Computed values

bare Mo(110) slab, full inhibitor layer of butylamine (bound by BuNH2 → C4H10N* + ½ H2), grafting density 5.9 molecules/nm², 1.54 nm² simulation cell
functional: r2SCAN+rVV10
remark: this method missed its lab check on layers' densities and losses
average reaction energy per molecule: -1.55 eV
reaction energy of re-inserting the least stable molecule into the layer: -1.31 eV

bare Ru(0001) slab, full inhibitor layer of butanal (bound by butanal → C4H7O* + ½ H2), grafting density 3.8 molecules/nm², 1.57 nm² simulation cell
functional: rev-vdW-DF2//r2SCAN+rVV10
remark: r2SCAN+rVV10 missed its lab check on layers' densities and losses
average reaction energy per molecule: -1.18 eV
reaction energy of re-inserting the least stable molecule into the layer: -0.95 eV

a-HfO2 with a surface OH coverage of 6.7 per nm², full inhibitor layer of phenylphosphonic acid (bound by PhPO3H2 + OH* → PC6H5O3* + H* + H2O), grafting density 3.3 molecules/nm², 1.19 nm² simulation cell
functional: r2SCAN+rVV10
remark: this method missed its lab check on layers' densities and losses; one patch of a glass that a learned potential made; the first product reacted further
average reaction energy per molecule: -1.76 eV
reaction energy of re-inserting the least stable molecule into the layer: -1.03 eV

bare W(110) slab, full inhibitor layer of butanethiol (bound by BuSH → C4H9* + S* + ½ H2), grafting density 2.7 molecules/nm², 1.48 nm² simulation cell
functional: r2SCAN+rVV10
remark: this method missed its lab check on layers' densities and losses; the first product reacted further; this form may be reached only by further steps
average reaction energy per molecule: -4.42 eV
reaction energy of re-inserting the least stable molecule into the layer: -4.05 eV

a-Al2O3 with a surface OH coverage of 7.2 per nm², full inhibitor layer of trimethoxy(phenyl)silane (bound by SiPh(OMe)3 + H* → SiC8H11O2* + CH4O), grafting density 2.7 molecules/nm², 1.11 nm² simulation cell
functional: ωB97M-V//r2SCAN+rVV10
remark: r2SCAN+rVV10 missed its lab check on layers' densities and losses; one patch of a glass that a learned potential made; sensitive to the site; the full layer is bonded otherwise than a lone molecule; the slab has a lower form
average reaction energy per molecule: -0.97 eV
reaction energy of re-inserting the least stable molecule into the layer: -0.94 eV